Computed values

Task: estimate the LAK on r2SCAN geometries result for an O atom (neighbours Ga at 1.85 Å (which has 4 O), In at 2.21 Å (5 O), In at 2.28 Å (5 O), Zn at 2.40 Å (5 O); 3.46 Å from the defect) at an O vacancy holding two H (charge +1; as one H on metal and a hydroxyl; the missing O was bonded to 1 In and 2 Ga; nearest metals Ga at 2.0 Å, Ga at 2.2 Å, In at 2.3 Å, Zn at 2.9 Å and Zn at 3.0 Å) in InGaZnO<sub>4</sub> in the amorphous phase (remark: not checked against measurements; a learned potential made the glass; it may ionize in a larger cell; this form is never the stable one in HSE06).
Answer: one-third of the trace of the ¹⁷O hyperfine tensor -74.5 MHz, ¹⁷O hyperfine tensor eigenvalue closest to zero -68.6 MHz, intermediate-magnitude principal value of the ¹⁷O hyperfine tensor -68.9 MHz and largest-magnitude principal value of the ¹⁷O hyperfine tensor -85.9 MHz